crystal	case	theory	remark	energy of the solute at its most stable segregation site minus that at an interstitial site in bulk NiAl [eV]
interstitial O at the Σ7 (321)[-111] symmetric tilt grain boundary in CsCl-type NiAl	A = 0.92 nm² per solute	RPBE	not checked against measurements	-1.34